Computed values

| Compound | Case | Functional | Remark | Result |
|---|---|---|---|---|
| Ti at the interface of a Σ7 (0001) twist bicrystal of hcp Ru | Ru-site substitution, solute areal density 0.75 nm⁻² | PBEsol + Landauer transport | the same calculation in r2SCAN missed its lab check on pure metals' clean boundaries; may not be converged | RA_doped − RA_clean 0.016 fΩ m²; ASR (area-specific resistance) 0.642 fΩ m²; mean probability of electron backscattering at the interface 51.8 %; area-normalized Landauer conductance 0.8077 ×10¹⁵ S/m² |
| Mg-decorated Σ9 (114)[1-10] symmetric tilt grain boundary in bcc Mo | Mo-site substitution, solute areal density 1.19 nm⁻² | PBEsol + Landauer transport | the same calculation in r2SCAN missed its lab check on pure metals' clean boundaries; may not be converged | RA_doped − RA_clean 0.013 fΩ m²; ASR (area-specific resistance) 0.852 fΩ m²; mean probability of electron backscattering at the interface 52.0 %; area-normalized Landauer conductance 0.6097 ×10¹⁵ S/m² |
| Cl substituting for Sc at the Σ5 (210)[001] symmetric tilt grain boundary in L12 Al3Sc | 0.89 solute atoms per nm² | PBEsol + Landauer transport | the same calculation in r2SCAN missed its lab check on pure metals' clean boundaries | RA_doped − RA_clean 0.67 fΩ m²; ASR (area-specific resistance) 2.15 fΩ m²; mean probability of electron backscattering at the interface 55.4 %; area-normalized Landauer conductance 0.2580 ×10¹⁵ S/m² |
| W at the Σ5 (210)[001] symmetric tilt grain boundary in fcc Ir | substituting for Ir, 1.21 solute atoms per nm² | LAK + Landauer transport | the same calculation in r2SCAN missed its lab check on pure metals' clean boundaries; may not be converged | RA_doped − RA_clean 0.076 fΩ m²; ASR (area-specific resistance) 0.561 fΩ m²; mean probability of electron backscattering at the interface 53.1 %; area-normalized Landauer conductance 0.9475 ×10¹⁵ S/m² |
| Cl at the Σ11 (113)[1-10] symmetric tilt grain boundary in fcc Cu | substituting for Cu, 3.14 solute atoms per nm² | PBEsol + Landauer transport | the same calculation in r2SCAN missed its lab check on pure metals' clean boundaries; may not be converged | RA_doped − RA_clean 0.435 fΩ m²; ASR (area-specific resistance) 0.500 fΩ m²; mean probability of electron backscattering at the interface 36.2 %; area-normalized Landauer conductance 0.7245 ×10¹⁵ S/m² |
| Σ7(321)[-111] symmetric tilt GB of CsCl-type RuAl with S replacing Ru | solute coverage of 1.0 nm⁻² | PBEsol + Landauer transport | the same calculation in r2SCAN missed its lab check on pure metals' clean boundaries; may not be converged | RA_doped − RA_clean 0.080 fΩ m²; ASR (area-specific resistance) 1.15 fΩ m²; mean probability of electron backscattering at the interface 61.2 %; area-normalized Landauer conductance 0.5305 ×10¹⁵ S/m² |
| Si solute at the Rh Σ5(310)[001] STGB (fcc) | Rh-site substitution, solute areal density 4.38 nm⁻² | PBEsol + Landauer transport | the same calculation in r2SCAN missed its lab check on pure metals' clean boundaries; may not be converged | RA_doped − RA_clean 0.091 fΩ m²; ASR (area-specific resistance) 0.634 fΩ m²; mean probability of electron backscattering at the interface 59.8 %; area-normalized Landauer conductance 0.9436 ×10¹⁵ S/m² |
| Zn substituting for Ni at the Σ3 (112)[1-10] symmetric tilt grain boundary in CsCl-type NiAl | 2.49 solute atoms per nm² | LAK + Landauer transport | the same calculation in r2SCAN missed its lab check on pure metals' clean boundaries; may not be converged | RA_doped − RA_clean 0.034 fΩ m²; ASR (area-specific resistance) 0.340 fΩ m²; mean probability of electron backscattering at the interface 26.2 %; area-normalized Landauer conductance 0.7709 ×10¹⁵ S/m² |
| fluorite CoSi2 Σ11 (113)[1-10] symmetric tilt boundary with S replacing Si | solute coverage of 2.13 nm⁻² | LAK + Landauer transport | the same calculation in r2SCAN missed its lab check on pure metals' clean boundaries; may not be converged | RA_doped − RA_clean 0.92 fΩ m²; ASR (area-specific resistance) 2.98 fΩ m²; mean probability of electron backscattering at the interface 70.3 %; area-normalized Landauer conductance 0.2362 ×10¹⁵ S/m² |
| Al substituting for Cu at the asymmetric 37° grain boundary (-4 -3 5)/(-1 0 1) in θ-CuAl2 | lowest arrangement found, 1.73 antisite atoms per nm² | PBEsol + Landauer transport | the same calculation in r2SCAN missed its lab check on pure metals' clean boundaries; includes any change in the boundary's own structure | RA_doped − RA_clean -0.041 fΩ m² |
| (011) twin boundary in MnP-type NiSi with interstitial carbon | solute coverage of 1.51 nm⁻² | LAK + Landauer transport | the same calculation in r2SCAN missed its lab check on pure metals' clean boundaries; may not be converged | RA_doped − RA_clean -0.2 fΩ m²; ASR (area-specific resistance) 1.69 fΩ m²; mean probability of electron backscattering at the interface 48.6 %; area-normalized Landauer conductance 0.2876 ×10¹⁵ S/m² |